AgIn4 in R-3m, No. 166 | MACE-MPA-0 (machine-learned potential) (remark: without LO-TO splitting) | highest-frequency Γ mode without LO–TO splitting 118 cm^-1
C2P4O4Se3 in C2/c, No. 15 | r2SCAN+D4 (remark: without LO-TO splitting) | highest-frequency Γ mode without LO–TO splitting 1483 cm^-1